| formula | symmetry | case | functional | remark | result |
|---|---|---|---|---|---|
| trigonal Ti₆AlSn | P3̄m1, no. 164 | 2/2 superlattice | HSE06 | - | ΔHf -0.31 eV atom⁻¹ |
| Sr2MgGa7 | P-4m2 | - | PET-OMat-S (machine-learned potential) | - | ΔHf -0.41 eV atom⁻¹ |
| orthorhombic IrRhGe₂ | Pmc2₁, no. 26 | 1/1 superlattice | PET-MAD-S 1.6 (machine-learned potential) | - | volume per atom 15.5 Å3/atom |
| monoclinic ZrCl₂Br₂ | P2/c, no. 13 | - | HSE06+D3 | - | volume per atom 32.5 Å3/atom |
| C49 ZrSi₂ | - | - | vdW-DF2 | - | density of states within about 0.4 eV of the Fermi energy 0.275 states/eV per atom |
| orthorhombic Sr₂LiCuP₂ | Pmm2, no. 25 | 2/2 superlattice | PET-OMat-S (machine-learned potential) | - | arithmetic mean of the Voigt and Reuss shear moduli 36.21 GPa; VRH Young's modulus 87.61 GPa; νH 0.210; longitudinal wave velocity of the polycrystalline aggregate 5.018 km s⁻¹; isotropic aggregate VS 3.041 km s⁻¹; elastic-constant Debye temperature TD 358.5 K |
| rhombohedral Ru₂CoNi₂Al₃ | R3m, no. 160 | - | r2SCAN | doubtful: it includes the strain energy of another functional's geometry | ΔHf -0.50 eV atom⁻¹ |
| orthorhombic Na₂SiO₃ | Cmc2₁, no. 36 | - | r2SCAN | doubtful | hole effective mass (harmonic mean over directions) 3.267 mₑ |
| monoclinic Ti₂TaNbC₃ | P2₁/m, no. 11 | 2/2 superlattice | PBEsol | - | density of states within about 0.4 eV of the Fermi energy 0.376 states/eV per atom |
| trigonal AgAlS₂ | P3m1, no. 156 | - | HSE06 | - | electron effective mass m* 0.22 mₑ |
| monoclinic Y₂Ir₂AlGa₂ | Cm, no. 8 | - | HSE06 | doubtful: it includes the strain energy of another functional's geometry | ΔHf -0.95 eV atom⁻¹ |
| orthorhombic Ta₂Zn₃Pt₃ | Pmm2, no. 25 | 1/1 superlattice | r2SCAN+SOC | - | density of states within about 0.4 eV of the Fermi energy 0.496 states/eV per atom |
| orthorhombic NbAgIrCu | Pmmm, no. 47 | - | LDA | doubtful: it includes the strain energy of another functional's geometry | ΔHf 0.12 eV atom⁻¹ |
| monoclinic PdCuTe₂Se₂ | P2, no. 3 | 2/2 superlattice | PBEsol | - | bulk modulus 71 GPa |
| YbPdPtPb | P4/mmm | 1 + 1 superlattice | PBEsol | - | reflectivity R(λ = 589 nm) 63.36 %; real refractive index (589 nm) 2.468; k at 589 nm 3.862; real refractive index (193 nm) 1.231; k at 193 nm 1.812 |
| trigonal Ag₄PtAu | P3̄m1, no. 164 | 1/1 superlattice | HSEsol | - | density of states within about 0.4 eV of the Fermi energy 0.252 states/eV per atom |